Calculations on F incorporated on the Se sublattice (FSe) in zinc(II) selenide (charge +1, F relaxed off the site) with DFT-r2SCAN yield a distance from F to Zn (the 2 nearest Zn among the neighbors of F and of its starting site) of 2.02 Å and a distance from F to Zn (the 3rd to 4th nearest Zn among the neighbors of F and of its starting site) of 3.34 Å.